{"formula": "tetragonal LiZn2GaS4", "sg": "#121", "case": "under an applied pressure of 15 GPa", "xc": "r2SCAN+D4", "volume [Å³ per atom]": 16.5}
{"formula": "orthorhombic Li4CuNBrCl", "sg": "#44", "case": "(010) plane strained biaxially by -0.5%", "xc": "r2SCAN meta-GGA", "remark": "without LO-TO splitting", "top optical phonon [cm⁻¹]": 785}
{"formula": "Li3Tl", "sg": "Fm-3m", "case": "+0.5% biaxial strain in the (111) plane", "xc": "PET-OMAD-S (machine-learned potential)", "remark": "without LO-TO splitting", "top optical phonon [cm⁻¹]": 345}
{"formula": "YAlO3", "sg": "Pnma", "case": "at 6 GPa", "xc": "r2SCAN meta-GGA", "lattice constant a [Å]": 5.266, "lattice constant b [Å]": 7.316, "lattice constant c [Å]": 5.141, "density [g/cm³]": 5.496, "mean distance to the nearest neighbour [Å]": 1.954, "shortest distance from Y to its first shell of neighbours [Å]": 2.237, "experiment": "YAlO3 (orthorhombic, Pnma): density 5.35 g/cm³ (single crystal, undoped); YAlO3 (perovskite, Pnma): a = 3.68 Å (pseudocubic one-formula cell, on the paper's own axes)"}
{"formula": "orthorhombic RuIr5", "sg": "#65", "xc": "r2SCAN+SOC", "density of states within about 0.2 eV of the Fermi level [states/eV per atom]": 0.852}
{"formula": "tetragonal BaMgIn3", "sg": "#119", "case": "(001) plane strained biaxially by -1%", "xc": "r2SCAN meta-GGA", "density of states within about 0.2 eV of the Fermi level [states/eV per atom]": 0.294, "energy relative to the unstrained cell [meV/atom]": 1.464, "mean in-plane stress, positive in tension [GPa]": -0.813}
{"formula": "tetragonal LaAu2Cu2", "sg": "#139", "xc": "GGA-PBEsol", "energy of formation [eV per atom]": -0.34}
{"formula": "orthorhombic ordered BeTe0.75Se0.25", "sg": "#38", "case": "(010) plane strained biaxially by +2%", "xc": "r2SCAN meta-GGA", "energy relative to the unstrained cell [meV/atom]": 5.688, "mean in-plane stress, positive in tension [GPa]": 2.006}
{"formula": "tetragonal NaAuS2", "sg": "#127", "xc": "BEEF-vdW", "volume [Å³ per atom]": 22.1}
{"formula": "Ir4N", "sg": "Pm-3m", "xc": "mBEEF", "energy of formation [eV per atom]": 1.04}
{"formula": "monoclinic BaTaNbO6", "sg": "#8", "xc": "r2SCAN meta-GGA", "lowest optical phonon at the zone centre (negative if imaginary) [cm⁻¹]": 81.20, "mean electronic relative permittivity": 3.775, "long-wavelength refractive index (mean over directions)": 1.943}
{"formula": "trigonal Sr2MgSe3", "sg": "#164", "xc": "r2SCAN meta-GGA", "lowest optical phonon at the zone centre (negative if imaginary) [cm⁻¹]": 76.09, "mean lattice thermal conductivity at 300 K [W/(m K)]": 2.715, "lattice thermal conductivity across the c axis at 300 K [W/(m K)]": 2.330, "lattice thermal conductivity along the c axis at 300 K [W/(m K)]": 3.486, "mean lattice thermal conductivity at 300 K with a single isotope of each element [W/(m K)]": 2.757}
{"formula": "monoclinic CdPb5Se6", "sg": "#12", "xc": "PET-OMAD-S (machine-learned potential)", "volume [Å³ per atom]": 27.4}
{"formula": "hexagonal YTiNi4Ga2", "sg": "#187", "xc": "HISS+SOC", "density of states within about 0.2 eV of the Fermi level [states/eV per atom]": 0.563}
{"formula": "orthorhombic Mg2Cd3S2Te3", "sg": "#44", "xc": "GW (G0W0 from HSE06)", "calculated band gap [eV]": 2.22}
{"formula": "orthorhombic Al2Ga2N2AsSb", "sg": "#25", "xc": "WC", "density of states within about 0.4 eV of the Fermi level [states/eV per atom]": 0.180}
{"formula": "tetragonal Rb2HgGeSe4", "sg": "#121", "xc": "AM05", "calculated smallest direct gap [eV]": 1.773}
{"formula": "trigonal Cd2HgZn3S6", "sg": "#156", "case": "(10-10) plane strained biaxially by +1%", "xc": "r2SCAN meta-GGA", "lowest optical phonon at the zone centre (negative if imaginary) [cm⁻¹]": 23.42}
{"formula": "orthorhombic ZrS2", "sg": "#29", "xc": "r2SCAN meta-GGA", "energy of formation [eV per atom]": -1.73, "experiment": "ZrS2 (trigonal, P-3m1): formation enthalpy -569 kJ/mol"}
{"formula": "A15 Cr3Si", "case": "(110) biaxial strain, ε_∥ = -3.6%, ε_⊥ = 0", "xc": "PET-OMat-S (machine-learned potential)", "remark": "without LO-TO splitting", "top optical phonon [cm⁻¹]": 499}
{"formula": "CaBi2S4", "sg": "R-3m", "xc": "mBEEF", "hole mass (harmonic mean over directions) [m_e]": 0.860}
{"formula": "RbK2InCl4", "sg": "P2/m", "case": "+0.75% biaxial strain in the (001) plane", "xc": "GGA-PBEsol", "energy relative to the unstrained cell [meV/atom]": 0.243, "mean in-plane stress, positive in tension [GPa]": 0.163}
{"formula": "β-MoB2", "sg": "R-3m", "case": "at 10 GPa", "xc": "HSE06 hybrid DFT", "remark": "without LO-TO splitting", "top optical phonon [cm⁻¹]": 976}
{"formula": "RbTaSe2", "sg": "P-6m2", "xc": "GGA-PBEsol", "remark": "doubtful", "mean electronic relative permittivity": 12.34, "long-wavelength refractive index (mean over directions)": 3.513}